First-principles data

- AgGeSc (#187), (11$\bar{2}$0) surface plane, 8.6 Å film: PBEsol WF 4.3 eV